First-principles data

1. AlBP$_2$ (space group P$\bar{4}$m2): r2SCAN meta-GGA (remark: doubtful: the cell and its end members may not have kept one structure) mixing enthalpy with respect to F$\bar{4}$3m BP and F$\bar{4}$3m AlP 278.7 meV per atom